zinc hexafluorotitanate in Fm-3m, cubic, (001) biaxial strain, ε = +1.5%
functional: PET-MAD-S 1.6 (machine-learned potential)
energy relative to the unstrained cell: 4.056 meV/atom
mean in-plane stress, positive in tension: 2.846 GPa

Sc₂SbTe in R-3m, rhombohedral, cell parameters taken from Sc₂SbSe
functional: AM05
density of states within about 0.2 eV of the Fermi level: 0.445 states/eV per atom
mean Fermi velocity: 5.652 10⁵ m/s